Simulation summary

Q: What does GGA-PBEsol give for PdCaP [P63/mmc]?
A: The lowest zone-centre optic mode frequency (negative when imaginary) is 74.20 cm⁻¹.

Task: estimate the HSE06 hybrid DFT result for MgB2GeO6 [R-3].
Answer: heat of formation -2.41 eV/atom